First-principles data

free-standing HfO2 slab (parent phase: monoclinic P21/c, orientation: (-111), cation layers: 6), 2 substitutional Lu (surface-layer Hf site) and 1 V_O per 44 Å² supercell, clean slab by LDA on r²SCAN+rVV10 geometries (remark: the same calculation in r2SCAN+rVV10 missed its lab check) => segregation energy from the film's middle (negative if favorable) -0.943 eV per Lu